Calculated properties

Ag in place of one Mo atom in the top plane of the Mo(110) surface by r2SCAN+rVV10 on rescaled rev-vdW-DF2 geometries (remark: the same calculation in rev-vdW-DF2 missed its lab check on pure metals) -> substitution energy (Ag taken from solid Ag, Mo returned to solid Mo) 0.34 eV, segregation energy (from the like site 4.4 Å deep, negative if this site is favored) -1.66 eV
Si0.5Ge0.5(100)-(2×1), with one Cl on each dimer atom, reaction Cl* + B2H6 → H* + B2H5Cl, 1.22 nm² cell, gas at 10 Pa by transition-state theory on HSE06-D3(BJ)//r2SCAN+rVV10 (remark: r2SCAN+rVV10 missed its lab check on sticking probabilities; a lower path may exist; one random arrangement of the alloy) -> Arrhenius activation energy of the reaction from the adsorbed state (250 °C) 1.65 eV, log10 of the rate constant of the reaction from the adsorbed state in s⁻¹ (250 °C) -4.8, log10 of the reverse rate constant in s⁻¹ (250 °C) 0.4, log10 of the reaction probability per collision (250 °C) -18.0
monoclinic ZrO₂, space group P21/c, doped with bismuth (6.25% of cation sites) and containing 1.56% compensating oxygen vacancies, stress-free, one quasi-random Zr30Bi2O63 cell by HSE06 (remark: not checked against measurements) -> theoretical band gap (counting any defect levels) 3.64 eV
a-TiO₂ slab with 4.1 surface OH per nm², reaction [C6H6N]* + Ru(tmm)(CO)3 → [C6H6N]Ru(tmm)(CO)2* + CO (Ru(tmm)(CO)3 = tricarbonyl(trimethylenemethane)ruthenium) at a full inhibitor layer of aniline (bound by aniline + OH* → C6H6N* + H2O; 2.7 per nm²), 1.46 nm² cell by HSE06-D3(BJ)//r2SCAN+rVV10 (remark: not checked against measurements; one patch of a glass that a learned potential made) -> reaction energy (from the separated reactants to the adsorbed products) -0.20 eV
gaseous Si(OH)(OtBu)3, name: tris(tert-butoxy)(hydroxy)silane by ωB97M-V//ωB97X-D3(BJ) -> change in the cation's energy on relaxing from the neutral's geometry -0.67 eV
oxygen vacancy near the a-HfO₂/a-InGaZnO₄ interface, 6.3 Å into the amorphous InGaZnO4 from interface 1 by HISS (remark: one site in one model; one charge is only metastable; the glass itself may hold the carrier; a nearby site is lower; a lower state of another sort isn't counted; a lower structure may be missing; the same calculation in HSE06 missed its lab check) -> transition level above valence band of amorphous InGaZnO4 (+2/+1) 3.77 eV
a-SiO₂ slab with 4.1 surface OH per nm², reaction O-H* + Hf(NO3)4 → O-Hf(NO3)3* + HNO3 at a full inhibitor layer of acetic acid (bound by AcOH + OH* → C2H3O2* + H2O; 3.4 per nm²), less one molecule per cell,, 1.45 nm² cell, gas at 10 Pa by transition-state theory on rev-vdW-DF2//r2SCAN+rVV10 (remark: not checked against measurements; one patch of a glass that a learned potential made; the slab has a lower form; with estimated vibrations) -> log10 of the net rate per site in s⁻¹, ignoring competing reactions (150 °C) 1.9, log10 of the net rate per site in s⁻¹, ignoring competing reactions (250 °C) 1.0, log10 of the net rate per site in s⁻¹, ignoring competing reactions (350 °C) 0.4
orthorhombic palladium monosilicide (Pnma), Cl interstitial by r2SCAN + defect scattering theory (remark: not checked against measurements; a host atom left its site as it relaxed) -> residual resistivity in the dilute limit (averaged over directions) 62.8 μΩ cm per at.%, residual resistivity in the dilute limit (along a) 46.0 μΩ cm per at.%, residual resistivity in the dilute limit (along b) 69.5 μΩ cm per at.%, residual resistivity in the dilute limit (along c) 72.8 μΩ cm per at.%
4H-SiC (P63mc), Sc on C's site, on the 2b site with 4 Si neighbours at a mean 1.88 Å by DD-RSH-CAM (remark: a lower state may be missing; a charge may not be stable; this method missed its lab check on levels) -> zero phonon line (hole capture at charge -1) 3.02 eV, relaxation energy (hole capture at charge -1) 0.45 eV, mean phonon energy (hole capture at charge -1) 46 meV, lower bound on the Huang Rhys factor (hole capture at charge -1) 9.8, classical barrier to nonradiative capture (hole capture at charge -1) 3.63 eV, emission peak if radiative (hole capture at charge -1) 2.57 eV
gaseous SbH2(NH2)⁺, doublet, cation of: amidodihydridoantimony by ωB97X-D3(BJ) -> zero-point energy 1.067 eV, lowest harmonic wavenumber 356 cm-1, highest harmonic wavenumber 3634 cm-1
amorphous In-Ga-O with In:Ga = 1:2, In atom (neighbours O at 2.13, 2.13, 2.20, 2.23 and 2.34 Å; H at 1.84 Å; nearest metal Ga at 3.03 Å; 1.84 Å from the defect) at interstitial H (charge -1; as H on metal; nearest metals In at 1.8 Å, Ga at 2.1 Å, Ga at 3.1 Å, Ga at 3.4 Å and Ga at 3.7 Å) by r²SCAN (remark: such values missed their lab check, which had only other elements; a learned potential made the glass; usually not the lowest form at this charge; the sign means little, as η is near 1) -> quadrupole coupling C_Q of ¹¹⁵In 255 MHz, field-gradient asymmetry η 0.90
MoSi2, (2 1 -1) surface, C11b structure, unreconstructed, vicinal to (110), lowest-energy edge termination in PBEsol at midway chemical potentials, whose least coordinated atom is Si with 5 neighbours, stoichiometric by r2SCAN+rVV10 on rescaled PBEsol geometries (remark: not checked against measurements) -> work function 4.57 eV
non-crystalline InGaZnO₄, O atom (bonded to 2 In and 2 Zn; 2.69 Å from the defect) at an O vacancy holding one H (charge -1; as H on metal; the missing O was bonded to 1 In and 2 Ga; nearest metals Ga at 1.5 Å, Zn at 1.6 Å, Zn at 2.3 Å, Ga at 2.5 Å and Ga at 3.0 Å) by LAK on r2SCAN geometries (remark: such values missed their lab check; a learned potential made the glass; metals trap two of the electrons, and in HSE06 such forms are almost never as stable as charge +1) -> quadrupole coupling C_Q of ¹⁷O 2.32 MHz
bare α-Al2O3(0001), intact adsorbed NF3, coverage 0.73 per nm² by r2SCAN on r2SCAN+rVV10 geometries (remark: at best metastable, as a reacted form is lower) -> shift of the vacuum level by the adsorbate (relative to the adsorbate-free surface) -0.29 eV
m-HfO₂ (111) slab in vacuum (P21/c, 5 cation layers), with 1 HCl taken up on each face per 49 Å² cell by LDA on r2SCAN+rVV10 geometries (remark: not checked against measurements) -> surface energy (mean of both faces, relative to the crystal and free HCl at 0 K) 0.91 J/m2, energy relative to the bulk monoclinic (P21/c) phase and free HCl at 0 K 276.7 meV per cation, energy change from the bare film (per HCl taken up, negative if favorable) -2.219 eV
Ge dangling bond (backed by three Ge) with added H near the interface of nitrided GeO2 on Ge(001), 0.9 Å into the Ge from interface 2 by HISS (remark: one site in one model; a lower structure may be missing; not checked against measurements) -> passivation reaction energy (negative if exothermic) exchanging atoms with H2 molecules (Fermi level at mid-gap of Ge) -0.58 eV
non-crystalline In–Ga–Zn oxide with [In]:[Ga]:[Zn] = 2:1:1, O atom (bonded to 3 In and 1 Ga; 2.81 Å from the defect) at an O vacancy holding one H (charge -1; as H on metal; the missing O was bonded to 2 In and 2 Zn; nearest metals Zn at 1.5 Å, In at 2.1 Å, In at 2.2 Å, Zn at 2.4 Å and In at 3.4 Å) by r²SCAN (remark: not checked against measurements; a learned potential made the glass; it may ionize in a larger cell; metals trap two of the electrons, and in HSE06 such forms are almost never as stable as charge +1; without the cell's charged background, about 0.2 eV higher per unit of positive charge; with the core hole its sign may differ) -> initial-state O 1s binding-energy shift (relative to its element's mean in the defect-free film) 0.44 eV, initial-state O 1s binding-energy shift (relative to the same atom without the defect) 0.01 eV
bismuth adatom on a single layer of GaS in vacuum, with no substrate by rev-vdW-DF2 (remark: such values missed their lab check) -> transition level above valence band (0/-1) 2.42 eV, transition level below conduction band (0/-1) 0.01 eV, transition level relative to the vacuum level (0/-1) -4.02 eV
short-circuited capacitor of (100)-oriented tetragonal Hf₀.₅Zr₀.₅O₂ (space group P42/nmc) with (110)-oriented tungsten electrodes, 8 cation planes thick, ordered alloy, clamped to the polar phase's lattice, pseudocubic indices, fourfold axis in the plane along the polar phase's long axis, bcc W strained to fit the film, abrupt single-domain model by TASK on r2SCAN+rVV10 geometries (remark: not checked against measurements) -> out-of-plane electric field in the film (magnitude) 0.2 MV/cm
Al(CH₃)₃* dissociation to Al(CH₃)₂* and CH₃* on the Al-terminated θ-CuAl₂(001) surface at an acac precoverage of 1.6 nm⁻², 1.83 nm² cell, acac: acetylacetonate by optB88-vdW//rev-vdW-DF2 (remark: the same calculation in rev-vdW-DF2 missed its lab check on clean surfaces' barriers) -> energy of the transition state relative to the gas-phase reactant -0.72 eV
cubic rhodium aluminide (Pm3̄m), interstitial N (Nᵢ) diffusion by PBEsol + harmonic transition-state theory on rescaled r2SCAN geometries and vibrations (remark: not checked against measurements; most of the impurity would be trapped at vacancies, so a measured diffusivity would be lower) -> log10 of the diffusivity in m²/s (100 °C) -8.8, log10 of the diffusivity in m²/s (400 °C) -7.9, log10 of the diffusivity in m²/s (800 °C) -7.5, activation energy of diffusion (Arrhenius slope at 400 °C) 0.14 eV, log10 of the diffusion prefactor D0 in m²/s (400 °C) -6.9
an isolated pair of neutral Ge and In atoms, lowest electronic state found by scalar-relativistic r2SCAN -> energy of the next electron configuration found above the lowest (2.2 Å apart) 0.55 eV, energy of the next electron configuration found above the lowest (2.4 Å apart) 0.94 eV
AlMe2Cl adsorbed on bare β-Si3N4(10-10), coverage 0.76 per nm², reacted: split into AlCH3 (on N), CH3 (on Si) and Cl (on Si), 1 Al-C and 1 Al-Cl bonds opened by r2SCAN+rVV10 (remark: not checked against measurements; counts from the monomer, though the vapour can be largely dimers) -> reactive adsorption energy from the gas (negative if exothermic) -7.45 eV
gaseous [Ti(nPr)4]2 by PBE0-D3(BJ) -> dipole moment 0.33 D, HOMO energy -6.80 eV, theoretical HOMO-LUMO gap 5.63 eV, zero-point energy 1933.3 kJ/mol, standard entropy at 298 K 1063 J/(mol K), harmonic wavenumber of the strongest infrared band 3036 cm-1
Pca2_1 ZrO₂:(La,Gd) with 3.12% La and 3.12% Gd on the cation sublattice and 1.56% charge-compensating V_O on the O sublattice, stress-free, one quasi-random Zr30LaGdO63 cell by r2SCAN+rVV10 -> effective coordination number of O 3.3, mean bond length of O 2.149 Å
gas-phase reaction CH3CH(CH3)NC(CH3)NC(CH3)CH3 → CH3C(CH3)NC(CH3)NH + CH3CHCH2 by ωB97M(2)//PBE0-D3(BJ) (remark: the same calculation in ωB97M-V missed its lab check on main-group barriers) -> activation enthalpy at 298 K (one step) 280.7 kJ/mol
non-crystalline In–Ga–Zn oxide with [In]:[Ga]:[Zn] = 4:2:3, O atom (bonded to 1 In, 1 Ga and 2 Zn; 3.87 Å from the defect) at interstitial H (charge +1; as a hydroxyl; nearest metals Zn at 2.5 Å, Zn at 2.5 Å, In at 2.5 Å, Ga at 2.8 Å and Ga at 2.8 Å) by r²SCAN (remark: not checked against measurements; a learned potential made the glass; without the cell's charged background, about 0.2 eV higher per unit of positive charge; with the core hole its sign may differ) -> initial-state O 1s binding-energy shift (relative to its element's mean in the defect-free film) 0.26 eV, initial-state O 1s binding-energy shift (relative to the same atom without the defect) 0.03 eV
wet-etch step in which H₃PO₄ in water breaks the Si-O bond of the SiO₂ cluster model Si(OSiH₃)F₂-OSiH₃, 3 further explicit waters, etchant at 1 mol/L, associative path by r2SCAN-D4/SMD//B3LYP-D4 (remark: this method missed its lab check; in ωB97M-V/SMD it lies below a neighboring minimum, so is no barrier from that side) -> Gibbs energy of the first transition state relative to the separated reactants (Si-O forms, 25 °C) 26.5 kJ/mol, Gibbs energy of the second transition state relative to the separated reactants (2 H transfers, 25 °C) 42.5 kJ/mol
Y4Co3Ga16 (P4/mmm), r2SCAN structure by HSE06 + Boltzmann transport with a constant mean free path (remark: the same calculation in r2SCAN missed its lab check; so anisotropic that a polycrystal's value can lie far from the mean) -> apparent carrier density from the size of the mean Hall coefficient at 295 K 0.562 ×10²² cm⁻³, Hall mobility at 295 K per nm of mean free path 2.85 cm²/(V s)
amorphous Ga-Zn oxide (Ga:Zn = 1:2), O atom (bonded to 2 Ga and 1 Zn; 3.61 Å from the defect) at an O vacancy (charge +2; the missing O was bonded to 4 Zn; nearest metals Zn at 2.2 Å, Zn at 2.6 Å, Zn at 3.0 Å, Ga at 3.1 Å and Zn at 3.2 Å) by HSE06 on r2SCAN geometries (remark: such values missed their lab check; a learned potential made the glass) -> quadrupole coupling C_Q of ¹⁷O 5.91 MHz
5-layer stack of BN in Ab Bc Ca Ac Ba stacking, sites lettered from the bottom, anions in capitals by optB86b-vdW (remark: not checked against measurements) -> lattice constant (fixed at the lone layer's) 2.510 Å, interlayer binding energy (per interface) 25.46 meV/Å², electrostatic potential step (vacuum above minus below) 146.0 mV, out-of-plane 2D polarization (positive upward) 1.293 pC/m
ZnF2(110) with one added ZnF2 unit, reaction Zn* + F* + Hhfac(g) → Zn(hfac)* + HF(g) at the added Zn atom (originally bonded to 5 F), 1.65 nm² cell by rev-vdW-DF2//r2SCAN+rVV10 (remark: not checked against measurements) -> reaction energy of the ligand's uptake -0.73 eV